{"compound": "orthorhombic AuCu2Pd6Sn3", "space_group": "Pmmm, No. 47", "system": "(010) in-plane biaxial strain of -2.25%, no out-of-plane cell relaxation", "method": "DFT (r2SCAN)", "theoretical VBM–CBM gap [eV]": 0.00}
{"compound": "orthorhombic HfLa4O10Zr", "space_group": "Amm2, No. 38", "method": "hybrid DFT (HSE06)", "theoretical lowest direct bandgap [eV]": 5.135, "50th-percentile optical transition energy [eV]": 10.23}
{"compound": "BaY2Se3", "space_group": "P-3m1", "system": "P3m1 order with 33% unlike pairs", "method": "DFT (LDA)", "electronic density of states near the Fermi level (within about 0.4 eV) [states/eV per atom]": 0.436}
{"compound": "tetragonal Al4Co5Mo2Ni", "space_group": "I4/mmm, No. 139", "method": "HSE12s", "cell volume per atom [A^3/atom]": 11.5}